Q: What does RPBE give for the (100) facet of ScTaGe (P4/nmm, No. 129) (slab: large)?
A: The DFT (RPBE) adsorption energy for O* is -3.379 eV.

Task: estimate the RPBE result for the (0001) surface of CoSn (P6/mmm).
Answer: DFT (RPBE) adsorption energy for O* -0.88 eV, DFT (RPBE) adsorption energy for C* 0.92 eV and carbon adsorption energy minus oxygen adsorption energy calculated with the RPBE functional 1.807 eV

Task: estimate the RPBE result for W2Mo3Si3 (Ibam, No. 72).
Answer: DFT (RPBE) adsorption energy for O* -1.06 eV, DFT (RPBE) adsorption energy for C* 1.31 eV and carbon adsorption energy minus oxygen adsorption energy calculated with the RPBE functional 2.367 eV

Task: estimate the RPBE result for the (110) facet of Zr4Co2N (Fd-3m, No. 227) (slab: large).
Answer: DFT (RPBE) adsorption energy for O* -2.52 eV

Q: What does RPBE give for the (10-10) facet of Sc6IrSb2 (P-62m, No. 189)?
A: The DFT (RPBE) adsorption energy for O* is -3.593 eV.

Task: estimate the RPBE result for the (010) facet of TbY2Ni (Pnma, No. 62).
Answer: DFT (RPBE) adsorption energy for O* -3.292 eV

Q: What does RPBE give for the (10-1) surface of Nb2S3 (P21/m)?
A: The DFT (RPBE) adsorption energy for O* is 0.23 eV, the RPBE-calculated adsorption energy E_ads for CO is -0.67 eV and the RPBE adsorption energy difference ΔE_O − ΔE_CO is 0.90 eV.

Task: estimate the RPBE result for the (0001) facet of Hf2Nb2C3 (R-3m, No. 166) (slab: large).
Answer: DFT (RPBE) adsorption energy for O* -1.997 eV

Q: What does RPBE give for the (112) surface of Ti2Zn3Al3 (Pmmm)?
A: The DFT (RPBE) adsorption energy for O* is -1.99 eV.

Q: What does RPBE give for the (100) facet of Y2AlGe3 (Pnma, No. 62)?
A: The DFT (RPBE) adsorption energy for O* is -1.359 eV.

Task: estimate the RPBE result for the (010) facet of HoZr3Ir2 (Pmc2_1, No. 26).
Answer: DFT (RPBE) adsorption energy for O* -3.17 eV

Task: estimate the RPBE result for the (110) surface of Mn5Co3 (P4/mmm) (slab: large).
Answer: DFT (RPBE) adsorption energy for O* -0.892 eV

Task: estimate the RPBE result for Hf3C2 (Fddd).
Answer: DFT (RPBE) adsorption energy for O* -3.003 eV

Task: estimate the RPBE result for Nb3Al2N (P4_132, No. 213).
Answer: DFT (RPBE) adsorption energy for O* -2.478 eV

Task: estimate the RPBE result for the (130) surface of Zr4SiC2 (Cmcm).
Answer: DFT (RPBE) adsorption energy for O* -2.71 eV

Task: estimate the RPBE result for the (001) facet of TiCoNi2 (Cmcm, No. 63) (slab: large).
Answer: DFT (RPBE) adsorption energy for O* -1.039 eV, RPBE-calculated adsorption energy E_ads for OOH 2.74 eV and RPBE adsorption energy difference ΔE_O − ΔE_OOH -3.78 eV